DFT results

Crystal & Space group & System & Theory & Remark & b(⁹¹Zr) (axial hf coupling, A∥ = a + 2b) [MHz] \\
\hline
monoclinic ZrO2 & - & nearest-neighbor Ta(Zr)–H(i) pair, charge -1, spin 1/2, about C1 symmetry, nucleus: Zr with 7 O at 2.07 to 2.26 Å, 3.53 Å from the atom with the most spin & PBEsol on HSE06 geometries & hardly checked against measurements for such a metal; the isotropic part lacks core polarization & -0.68 \\
HfZrO4 & Pc & Al on Zr's site next to N on O's site, polar orthorhombic phase, Hf and Zr in alternate (001) planes, charge +3, spin 1/2, on the O site with 1 Hf and 2 Zr at a mean 2.11 Å, about C1 symmetry, nucleus: Zr with 7 O at 2.09 to 2.30 Å, 3.01 Å from the atom with the most spin & PBEsol on HSE06 geometries & the isotropic part lacks core polarization & -1.30 \\